Simulation summary

Crystal & Space group & Theory & Calculated band gap [eV] \\
\hline
AuSb2As & Pmm2 & HSE06 & 0.00 \\
Hf1 Pt7 Si2 & #139 & r2SCAN & 0.00 \\
B1 C3 K2 N3 & #43 & HSE06 & 3.44 \\
F6 Nb1 Rb2 & #164 & HSE06 & 2.40 \\
Sc6Co5Al7 & P63/mcm & r2SCAN & 0.00 \\
Hf1 O12 Tl2 W3 & #166 & HSE06 & 4.00 \\
Ag7 In2 Mg1 Sn2 & #139 & r2SCAN & 0.00 \\
Ga1 Mg2 Pd1 & #11 & r2SCAN & 0.00 \\
MnRhAs6 & C2/m & HSE06 & 0.00 \\
Cr1 Se8 Ti3 & #166 & HSE06 & 0.00 \\
O2 P2 S6 Sr3 & #164 & HSE06 & 2.83 \\
Bi1 Mg2 O4 & #227 & HSE06 & 0.73 \\